Q: What does PBEsol give for a (11-20) slab of Al2Cr3WC2 (#156) (7.2 Å thin film) (remark: doubtful)?
A: The electronic DOS in a window of about ±0.2 eV centered on the Fermi energy is 0.760 states/eV per atom, the spin polarization ratio near the Fermi energy is 9.40 % and the maximum spin magnetic moment on a single atom is 1.869 μB.

Q: What does PBEsol give for a slab model of the (311) surface of YbAl3 (ytterbium trialuminide) (thickness ≈ 8 Å, In substituted for the outermost Al) (remark: doubtful)?
A: The electronic DOS in a window of about ±0.2 eV centered on the Fermi energy is 0.916 states/eV per atom.

Task: estimate the r²SCAN result for a (001) slab of Zr2BN (#63) (8.0 Å thin film).
Answer: electronic DOS in a window of about ±0.2 eV centered on the Fermi energy 0.555 states/eV per atom

Task: estimate the r2SCAN+SOC result for BiIn3Ag2 (#42).
Answer: electronic DOS in a window of about ±0.2 eV centered on the Fermi energy 0.415 states/eV per atom

Task: estimate the LDA result for V4AlC2P (P-6m2).
Answer: electronic DOS in a window of about ±0.2 eV centered on the Fermi energy 0.471 states/eV per atom

Q: What does PBEsol give for a (001) slab of Pd3AsSe (#12) (6.4 Å thin film)?
A: The electronic DOS in a window of about ±0.2 eV centered on the Fermi energy is 0.634 states/eV per atom.

Task: estimate the HSE06 result for a (0001) film of Ag3Ga2 (about 11 Å thick).
Answer: electronic DOS in a window of about ±0.2 eV centered on the Fermi energy 0.223 states/eV per atom

Q: What does r²SCAN give for a (101) slab of Ni4Pt5Fe4 (#87) (3.4 Å thin film)?
A: The electronic DOS in a window of about ±0.2 eV centered on the Fermi energy is 0.671 states/eV per atom, the spin polarization ratio near the Fermi energy is -51.69 % and the maximum spin magnetic moment on a single atom is 3.441 μB.

Task: estimate the HSE06 result for the (110) surface of Pd2In (C2/m) (7.4 Å film).
Answer: electronic DOS in a window of about ±0.2 eV centered on the Fermi energy 0.389 states/eV per atom

Task: estimate the HSE06 result for Al2Pt5Y (#139).
Answer: electronic DOS in a window of about ±0.2 eV centered on the Fermi energy 0.166 states/eV per atom

Task: estimate the r²SCAN result for AlCa2Sr (#123).
Answer: electronic DOS in a window of about ±0.2 eV centered on the Fermi energy 0.821 states/eV per atom and average Fermi velocity 4.384 10⁵ m/s

Task: estimate the r2SCAN+SOC result for Al2Pt3Nb (#123).
Answer: electronic DOS in a window of about ±0.2 eV centered on the Fermi energy 0.461 states/eV per atom

Q: What does HISS give for a (001) slab of TbB12 (terbium dodecaboride) (#225) (7.4 Å thin film)?
A: The electronic DOS in a window of about ±0.2 eV centered on the Fermi energy is 0.169 states/eV per atom and the maximum spin magnetic moment on a single atom is 6.038 μB.

Task: estimate the PBEsol result for a (10-10) slab of Pd6Ge2As (#189) (11.9 Å thin film).
Answer: electronic DOS in a window of about ±0.2 eV centered on the Fermi energy 0.299 states/eV per atom

Task: estimate the r²SCAN result for a (100) slab of D022 Ni3Mo (#139) (7.1 Å thin film).
Answer: electronic DOS in a window of about ±0.2 eV centered on the Fermi energy 0.799 states/eV per atom

Task: estimate the optB88-vdW result for a (100) slab of InIr2Hf (#139) (6.4 Å thin film).
Answer: electronic DOS in a window of about ±0.2 eV centered on the Fermi energy 0.759 states/eV per atom